Simulation summary

[LDA] Li6BiSb [P4/mmm]: energy of mixing from Li3Sb and Li3Bi in the Fm-3m structure = 1.808 meV/atom